First-principles data

We ran ωB97X-D3(BJ) on gaseous AsEt⁻ (doublet, anion of: ethylarsenic) and found that its zero-point energy is 1.738 eV, its lowest harmonic wavenumber is 234 cm-1 and its highest harmonic wavenumber is 3110 cm-1.
We ran ωB97X-D3(BJ) on gaseous Ti(vinyl)(OMe)3⁻ (doublet, anion of: trimethoxo(vinyl)titanium) and found that its zero-point energy is 4.431 eV.
When gaseous P(SiH3)2 (name: bis(silyl)phosphorus) is calculated with ωB97X-D3(BJ), the zero-point energy is 1.408 eV.
We ran ωB97X-D3(BJ) on gaseous CHI (name: iodomethylene) (remark: a ground state's spin is unsure) and found that its zero-point energy is 0.284 eV.
We ran ωB97X-D3(BJ) on gaseous Hf(NMe2)(OH) (name: (dimethylamido)(hydroxo)hafnium) and found that its zero-point energy is 2.572 eV.
When gaseous SnF3Cl⁻ (doublet, anion of: chlorotrifluorotin) is calculated with ωB97X-D3(BJ), the zero-point energy is 0.158 eV, the lowest harmonic wavenumber is 64 cm-1 and the highest harmonic wavenumber is 566 cm-1.
We ran ωB97X-D3(BJ) on gaseous B(GeH3)Cl2 (name: dichloro(germyl)borane) and found that its zero-point energy is 0.817 eV and its highest harmonic wavenumber is 2196 cm-1.
When gaseous AlF3(OMe2)⁺ (doublet, in loosely held pieces, cation of: (dimethyl ether)trifluoroaluminium) is calculated with ωB97X-D3(BJ), the zero-point energy is 2.332 eV.